Simulation summary

O at the Σ5 [001] symmetric tilt grain boundary with (210) boundary plane in fcc Al, solute in interstitial positions, 1.12 per nm² of boundary area
functional: r2SCAN
closest O-Al approach: 1.88 angstrom
segregation-induced normal expansion of the grain boundary, relative to the undecorated boundary: 0.03 angstrom